Computed values

RPBE//r2SCAN+rVV10 gives the removal of one surface atom as SiCl2(g) on initially clean Si(100)-p(2×2) with buckled dimers after adsorption of 6.8 Cl atoms per nm² (1.18 nm² surface cell) (remark: not checked against measurements; an upper bound) a removal energy (at the easiest site found, with any ligands taken from the surface) of 4.00 eV.